{"compound": "the aqueous reaction S(O)2(OH)(OOH) + H15FOSi10 (SMILES O[Si]1(F)[SiH]2[SiH2][SiH]3[SiH2][SiH]([SiH2]2)[SiH2][SiH]1[SiH2]3) → H2SO4 + H15FO2Si10 (SMILES O[Si]1(F)O[SiH]2[SiH2][SiH]3[SiH2][SiH]([SiH2]2)[SiH2][SiH]1[SiH2]3)", "system": "undissociated molecules at 1 mol/L in pure water, no explicit solvent", "method": "DLPNO-CCSD(T)/CBS//B3LYP-D4 plus ωB97M-V/SMD solvation", "remark": "checked against only a few measurements", "ΔG of reaction (25 °C) [kJ/mol]": -543.9}
{"compound": "aqueous-phase conversion of CH₃COOH and Zr(OH)₃(OZr(OH)₃) to Zr(OH)₃(OC(O)(CH₃)) and Zr(OH)₄", "system": "1 mol dm⁻³ in pure water, undissociated forms, no explicit solvent", "method": "ωB97M-V/SMD//B3LYP-D4", "remark": "checked against only a few measurements", "ΔG of reaction (25 °C) [kJ/mol]": 8.8, "electronic energy change of the reaction [kJ/mol]": 25.6}